Calculated properties

Compound, Space group, System, Functional, Remark, Result
amorphous SiO2 with 4.1 OH per nm², -, "reaction O-H* + Mo(NtBu)2(NMe2)2 → O-Mo(NtBu)(NHtBu)(NMe2)2* (Mo(NtBu)2(NMe2)2 = bis(tert-butylimido)bis(dimethylamido)molybdenum), 1.45 nm² cell", ωB97M-V//r2SCAN+rVV10, not checked against measurements; one patch of a glass that a learned potential made; the reference surface relaxed to a lower form; the slab has a lower form, "final-state energy with products adsorbed, relative to reactants at infinite separation -1.70 eV"
H2O on a fluorinated β-Ga2O3(010) slab with 2.9 terminal and 8.7 bridging F per square nanometre, -, "adsorbed without dissociation, 0.73/nm²", ωB97M-V//r2SCAN+rVV10, "not checked against measurements; the surface is metastable, as it has a lower form", "adsorption energy, defined as E(adsorbate/surface) − E(surface) − E(free adsorbate) -1.61 eV"
reaction Ni(CH2CHCH2)(Cp)* + O* → Ni(CH2CHCH)(Cp)* + OH* on Ni(111), -, -, harmonic transition-state theory on rev-vdW-DF2, this method missed its lab check on barriers, "log10 of the site-normalized forward rate constant in s⁻¹ at unit coverages, 200 °C 2.6; log10 of the site-normalized forward rate constant in s⁻¹ at unit coverages, 300 °C 4.3; log10 of the site-normalized forward rate constant in s⁻¹ at unit coverages, 400 °C 5.5; log10 of the reverse rate constant in s⁻¹ at 300 °C, per site at unit coverages -7.4"
bilayer of α-In2Se3 (fourfold side down) on α-In2Se3 (fourfold side up) in AcBbA AbBcA stacking, -, "εxx = εyy = +4%, atomic planes listed from the bottom, A/B/C for anions and a/b/c for cations", r2SCAN+rVV10, not checked against measurements, energy difference from the AcBbA BcCaB-stacked bilayer 114.60 meV per unit cell; vertical distance between the nearest atomic planes of adjacent layers 3.969 Å
"HfF4/β-Mo2N(001) adsorption system, bare surface", -, "adsorbed without dissociation, 0.69/nm²", r2SCAN+rVV10, "the surface is metastable, as it has a lower form", "substrate deformation energy E_def,sub 0.37 eV; adsorbate contribution to the deformation energy 3.00 eV; interaction term of the adsorption energy, with adsorbate and surface in their deformed geometries -6.42 eV; ΔEc,nl on adsorption (nonlocal dispersion term) -0.53 eV; change in zero-point vibrational energy on adsorption 0.04 eV; top harmonic vibrational wavenumber of the adsorbate 502 cm^-1"
reaction [Fe(H2O)6]²⁺ + C2H6O7P2²⁻ ⇌ [Fe(C2H6O7P2)(H2O)4] + 2 H2O in aqueous solution, -, "ligand, in any protonation state: 1-hydroxyethane-1,1-diphosphonate", ωB97M-V/SMD//B3LYP-D4 with 12 explicit outer waters, this method missed its lab check; the method's mean absolute error on like measurements is 1.8 log units, log10 of the stability constant at 25 °C 6.0; standard Gibbs energy of reaction (ΔrG°) at 25 °C -34.2 kJ mol⁻¹
initially bare monoclinic HfO2 (-111) surface after exchanging 6.9 O nm⁻² for 2 F apiece, -, in-plane supercell area: 1.31 nm2, RPBE//r2SCAN+rVV10, -, ΔE_vac vs. the unmodified surface (referenced to the potential deep in the slab) 2.50 eV
dissociation of adsorbed CHCCHCHC into adsorbed CCHCHC and CH on the Si-terminated NbSi2(10-12) surface, -, -, harmonic transition-state theory on optB88-vdW//rev-vdW-DF2, "the same calculation in rev-vdW-DF2 missed its lab check on barriers; the saddle has no imaginary mode on a rigid slab; the barrier may be too low, as DFT didn't follow the whole path", "decadic logarithm of the forward rate coefficient in s⁻¹ at 200 °C -1.5; decadic logarithm of the forward rate coefficient in s⁻¹ at 300 °C 1.1; decadic logarithm of the forward rate coefficient in s⁻¹ at 400 °C 2.8; log10 of the reverse rate constant in s⁻¹ at 300 °C, per site at unit coverages -2.4"
Si2ON2, Cmc21, Au on Si's site, r2SCAN with HSE06 band edges, -, "ZPL position for hole capture by a center of charge -2 3.37 eV; relaxation energy E_rel (hole capture, initial charge -2) 0.68 eV; average vibrational quantum for hole capture by a center of charge -2 83 meV; Huang–Rhys factor S (lower bound, hole capture, q = -2) 8.2; classical activation barrier to radiationless hole capture at a centre of charge -2 2.67 eV; FWHM at 300 K of the luminescence from hole capture by a centre of charge -2 0.58 eV"
polar o-phase (Pca21) ZrO2 (001) film with 3 layers of metal ions and vacuum on both sides, -, "polar along c, added OH⁻/H⁺ ion pairs at 1 per 27 Å² cell, anion on the positive face and cation on the negative", r2SCAN+rVV10, not checked against measurements; sensitive to the arrangement of H, vacuum level of the positively polarized surface relative to the negatively polarized surface -0.25 eV
WBr5 adsorbate on W(110), -, -, RPBE//rev-vdW-DF2, "the same calculation in rev-vdW-DF2 missed its lab check on binding energies; some starts fell apart, so it may be short-lived", free energy of adsorption with harmonic vibrational contributions at 200 °C and 10 Pa -2.45 eV; free energy of adsorption with harmonic vibrational contributions at 300 °C and 10 Pa -2.16 eV; free energy of adsorption with harmonic vibrational contributions at 400 °C and 10 Pa -1.87 eV
"Si3N4 (amorphous, 4.3 NH2 + 4.3 NH per nm²)", -, "O atom (in O2; bonded to O, and to N of the surface) of reacted O2 (split into O (on N) and O (on Si)), adsorbate coverage of 0.86 per nm²", HSE06 ΔSCF on r2SCAN+rVV10 geometries, "not checked against measurements; one small patch, and a learned potential made the glass; the surface is metastable, as it has a lower form; other products may be lower; less sure, as electrons probably drifted into a level that the hole pulls down", O 1s core-level shift with respect to O bound to 2 H atoms in gaseous H2O -2.47 eV
α-MoSi2, "I4/mmm, no. 139", "(101)-oriented single crystal, current in the (101) plane at 90° to [010], completely diffuse boundary scattering at the surfaces", r2SCAN + a Boltzmann size-effect model, not checked against measurements; its bulk resistivity comes from a calculation that missed its lab check, "film resistivity ρ at t = 5 nm, T = 295 K 71.6 μΩ·cm; film resistivity ρ at t = 10 nm, T = 295 K 43.9 μΩ·cm; film resistivity ρ at t = 20 nm, T = 295 K 28.7 μΩ·cm"
Cl occupying the oxygen site in amorphous 2:2:1 In-Ga-Zn oxide, -, "O site initially coordinated by four In (2.21, 2.23, 2.29, 2.44 Å), Fermi level at the CBM, chemical potentials from ½Cl2 and ½O2", hybrid DFT (HSE06), a learned potential made the glass; not checked against measurements; one site in one model, formation energy at charge +1 1.16 eV; formation energy at charge -1 2.43 eV
F occupying the oxygen site in amorphous 3:2:1 In-Ga-Zn oxide, -, "mean over sites, EF = E_CBM, vs. ½F2 and ½O2", DFT (r2SCAN), "a learned potential made the glass; not checked against measurements; some of its traps are shallow in r2SCAN, and may ionise in a larger cell", formation energy at charge -1 0.76 eV
LaLuO3 in its perovskite form, -, "(001) epitaxial film at a biaxial misfit strain of +2%, P21/m phase", DFT-PBEsol, not checked against measurements, frequency of the lowest optical mode at Γ in the 20-atom cell without LO-TO splitting 72 cm^-1; frequency of the hardest optical Γ mode in the 20-atom cell with no LO-TO correction 629 cm^-1